{"formula": "Ni3Be", "sg": "I4/mmm, tetragonal", "xc": "DFT-r2SCAN", "volumetric mass density [g/cm³]": 7.82, "formation energy ΔE_cp relative to the most competing phases [meV per atom]": 87, "cohesive energy of the solid [eV atom⁻¹]": 4.58, "total density of states (TDOS) at E_F [per eV per atom]": 0.75}
{"formula": "Co2NiN", "sg": "C2221, orthorhombic", "xc": "DFT-r2SCAN", "volumetric mass density [g/cm³]": 8.18, "cohesive energy of the solid [eV atom⁻¹]": 4.59, "total density of states (TDOS) at E_F [per eV per atom]": 0.427}
{"formula": "Mg22SnTe24", "sg": "Amm2, orthorhombic", "xc": "DFT-r2SCAN", "volumetric mass density [g/cm³]": 3.84, "formation energy ΔE_cp relative to the most competing phases [meV per atom]": 19, "cohesive energy of the solid [eV atom⁻¹]": 3.02}
{"formula": "γ-Fe2SiO4", "sg": "Fd-3m", "lab value": "density = 4.849 g/cm³ (γ (spinel), 296 K, X-ray diffraction)", "xc": "r2SCAN+U", "volumetric mass density [g/cm³]": 4.82, "formation energy ΔE_cp relative to the most competing phases [meV per atom]": 16}